Crystal	System	Theory	Remark	log10 of the uptake rate ratio of Cu(111) to SiOCH at 150 °C	log10 of the uptake rate ratio of Cu(111) to SiOCH at 250 °C	log10 of the uptake rate ratio of Cu(111) to SiOCH at 350 °C
bare Cu(111) versus methylated amorphous SiO2 (a model of SiOCH), with 2.8 Si-CH3 and 1.4 OH per nm²	initial uptake of bis(cyclopentadienyl)cobalt with no inhibitor, precursor at 10 Pa	transition-state theory on r2SCAN+rVV10 (no better than guessing on published processes)	this method missed its lab check on sticking probabilities; first steps on ideal surfaces, not a film's selectivity; one patch of a glass that a learned potential made; the slab may have a lower form; this approach missed its lab check on selectivity; uptake on Cu(111) may be too high	7.7	6.0	4.8